Calculated properties

* Si(110)/SiO2/HfO2 stack, interstitial H (charge -1; 0.3 Å into the amorphous HfO2 from the SiO2/HfO2 interface nearest the channel's lower face; nearest its centre are H at 0.0 Å, Hf at 1.8 Å and O at 2.3 Å) in a stack: PBEsol on HSE06 geometries (remark: atoms' shifts narrowly missed their lab check; one small model of the interface) initial-state O 1s binding-energy shift caused by the defect (one atom 2.9 Å from the defect's centre) -0.26 eV, initial-state O 1s binding-energy shift caused by the defect (one atom 3.0 Å from the defect's centre) -0.20 eV, initial-state O 1s binding-energy shift caused by the defect (one atom 3.1 Å from the defect's centre) -0.27 eV, initial-state O 1s binding-energy shift caused by the defect (one atom 3.2 Å from the defect's centre) -0.27 eV, initial-state Hf 4f binding-energy shift caused by the defect (one atom 3.3 Å from the defect's centre) -0.22 eV, initial-state Si 2p binding-energy shift caused by the defect (one atom 3.3 Å from the defect's centre) -0.40 eV
* amorphous HfO2 on an amorphous SiO2 substrate, O vacancy with added H (charge -1; 1.6 Å into the amorphous HfO2 from the interface; nearest its centre are H at 0.0 Å, Hf at 2.0 Å and Hf at 2.0 Å) in a stack: PBEsol on HSE06 geometries (remark: atoms' shifts narrowly missed their lab check; one small model of the interface; includes a wider rearrangement of the stack; atoms move off their sites) initial-state O 1s binding-energy shift caused by the defect (one atom 2.8 Å from the defect's centre) -0.31 eV, initial-state Si 2p binding-energy shift caused by the defect (one atom 2.8 Å from the defect's centre) -1.07 eV, initial-state Hf 4f binding-energy shift caused by the defect (one atom 3.3 Å from the defect's centre) -0.45 eV, initial-state O 1s binding-energy shift caused by the defect (one atom 3.3 Å from the defect's centre) -0.29 eV, initial-state O 1s binding-energy shift caused by the defect (one atom 3.5 Å from the defect's centre) -0.31 eV, initial-state O 1s binding-energy shift caused by the defect (one atom 3.6 Å from the defect's centre) -0.61 eV
* amorphous Al2O3 on an amorphous InGaZn4O7 substrate, O vacancy with added N (charge +1; 5.3 Å into the amorphous Al2O3 from the interface; nearest its centre are N at 0.0 Å, O at 1.5 Å and Al at 1.9 Å) in a stack: PBEsol on HSE06 geometries (remark: atoms' shifts narrowly missed their lab check; one small model of the interface) initial-state O 1s binding-energy shift caused by the defect (one atom 2.8 Å from the defect's centre, the lower in value of 2 sorts there) 0.20 eV, initial-state O 1s binding-energy shift caused by the defect (mean over 2 atoms 2.8 Å from the defect's centre, the higher in value of 2 sorts there) 0.40 eV, initial-state O 1s binding-energy shift caused by the defect (one atom 2.9 Å from the defect's centre, the lower in value of 2 sorts there) 0.25 eV, initial-state O 1s binding-energy shift caused by the defect (one atom 2.9 Å from the defect's centre, the higher in value of 2 sorts there) 0.42 eV, initial-state Al 2p binding-energy shift caused by the defect (one atom 2.9 Å from the defect's centre) 0.35 eV, initial-state O 1s binding-energy shift caused by the defect (one atom 3.1 Å from the defect's centre, the lower in value of 2 sorts there) 0.18 eV
* SiO2/4H-SiC(1-100) stack, interstitial C (charge +2; 1.6 Å into the amorphous SiO2 from the interface; nearest its centre are C at 0.0 Å, O at 1.1 Å and C at 1.3 Å) in a stack: PBEsol on HSE06 geometries (remark: atoms' shifts narrowly missed their lab check; one small model of the interface; includes a wider rearrangement of the stack; atoms move off their sites) initial-state O 1s binding-energy shift caused by the defect (mean over 2 atoms 2.9 Å from the defect's centre, the 2nd highest in value of 3 sorts there) 0.79 eV, initial-state O 1s binding-energy shift caused by the defect (one atom 2.9 Å from the defect's centre, the highest in value of 3 sorts there) 0.83 eV, initial-state Si 2p binding-energy shift caused by the defect (one atom 3.0 Å from the defect's centre) 0.74 eV, initial-state O 1s binding-energy shift caused by the defect (one atom 3.2 Å from the defect's centre) 0.64 eV, initial-state Si 2p binding-energy shift caused by the defect (one atom 3.3 Å from the defect's centre) 1.09 eV, initial-state O 1s binding-energy shift caused by the defect (one atom 3.4 Å from the defect's centre) 0.51 eV
* amorphous Al2O3 on an amorphous InGa3Zn2O8 substrate, W on Ga's site with added H (charge +4; 2.5 Å into the amorphous InGa3Zn2O8 from the interface; nearest its centre are O at 1.2 Å, H at 1.4 Å and W at 1.4 Å) in a stack: PBEsol on HSE06 geometries (remark: atoms' shifts narrowly missed their lab check; one small model of the interface; includes a wider rearrangement of the stack; an unsure alignment; a lower structure may be missing) initial-state O 1s binding-energy shift caused by the defect (one atom 2.9 Å from the defect's centre, the higher in value of 2 sorts there) 0.94 eV, initial-state O 1s binding-energy shift caused by the defect (one atom 3.0 Å from the defect's centre) 0.76 eV, initial-state Zn 2p binding-energy shift caused by the defect (one atom 3.3 Å from the defect's centre) 1.06 eV, initial-state O 1s binding-energy shift caused by the defect (one atom 3.4 Å from the defect's centre) 0.90 eV, initial-state Ga 2p binding-energy shift caused by the defect (one atom 3.5 Å from the defect's centre) 0.64 eV, initial-state Zn 2p binding-energy shift caused by the defect (one atom 3.7 Å from the defect's centre, the lower in value of 2 sorts there) 0.63 eV
* Al2O3-covered GaN(0001), interstitial H (charge +1; 2.1 Å into the amorphous Al2O3 from the interface at the N face (000-1) of GaN; nearest its centre are H at 0.0 Å, O at 1.0 Å and O at 1.6 Å) in a stack: PBEsol on HSE06 geometries (remark: atoms' shifts narrowly missed their lab check; one small model of the interface; the glass has partly ordered; includes a wider rearrangement of the stack) initial-state O 1s binding-energy shift caused by the defect (one atom 1.0 Å from the defect's centre) 1.50 eV, initial-state O 1s binding-energy shift caused by the defect (one atom 1.6 Å from the defect's centre) 1.34 eV, initial-state Al 2p binding-energy shift caused by the defect (mean over 2 atoms 2.3 Å from the defect's centre) 0.41 eV, initial-state Al 2p binding-energy shift caused by the defect (one atom 2.5 Å from the defect's centre) 0.75 eV, initial-state Al 2p binding-energy shift caused by the defect (one atom 2.7 Å from the defect's centre) 0.75 eV, initial-state O 1s binding-energy shift caused by the defect (one atom 2.7 Å from the defect's centre) 0.90 eV
* TiN(111)–Hf0.5Zr0.5O2–TiN(111) sandwich structure with Hf0.5Zr0.5O2 in the orthorhombic phase, interstitial H (1.8 Å into the orthorhombic Hf0.5Zr0.5O2 from the electrode's outer plane that the polarization points away from; nearest its centre are H at 0.0 Å, Ti at 1.8 Å and Hf at 2.0 Å) in a stack: PBEsol on r²SCAN geometries (remark: atoms' shifts narrowly missed their lab check; one small model of the interface; the stack's own moments are left out) initial-state O 1s binding-energy shift caused by the defect (one atom 2.9 Å from the defect's centre) -0.02 eV, initial-state N 1s binding-energy shift caused by the defect (one atom 3.2 Å from the defect's centre) 0.02 eV, initial-state Ti 2p binding-energy shift caused by the defect (one atom 3.2 Å from the defect's centre) -0.04 eV, initial-state Ti 2p binding-energy shift caused by the defect (mean over 2 atoms 3.4 Å from the defect's centre) 0.01 eV, initial-state N 1s binding-energy shift caused by the defect (one atom 3.4 Å from the defect's centre) -0.02 eV, initial-state Hf 4f binding-energy shift caused by the defect (one atom 3.5 Å from the defect's centre) 0.00 eV
* amorphous Al2O3 sandwiched between TiN(001) electrodes with 5.2 additional O atoms/nm², interstitial O (1.7 Å into the amorphous Al2O3 from the electrode's outer plane; nearest its centre are O at 0.0 Å, Al at 1.7 Å and Ti at 1.7 Å) in a stack: PBEsol on r²SCAN geometries (remark: atoms' shifts narrowly missed their lab check; one small model of the interface; the stack has a lower, rebuilt form; includes a wider rearrangement of the stack; atoms move off their sites) initial-state O 1s binding-energy shift caused by the defect (one atom 2.8 Å from the defect's centre, the highest in value of 4 sorts there) 0.17 eV, initial-state N 1s binding-energy shift caused by the defect (one atom 2.8 Å from the defect's centre) -0.51 eV, initial-state O 1s binding-energy shift caused by the defect (one atom 2.9 Å from the defect's centre, the lower in value of 2 sorts there) 0.16 eV, initial-state O 1s binding-energy shift caused by the defect (one atom 2.9 Å from the defect's centre, the higher in value of 2 sorts there) 0.24 eV, initial-state N 1s binding-energy shift caused by the defect (one atom 3.0 Å from the defect's centre) -0.51 eV, initial-state N 1s binding-energy shift caused by the defect (one atom 3.1 Å from the defect's centre) -0.43 eV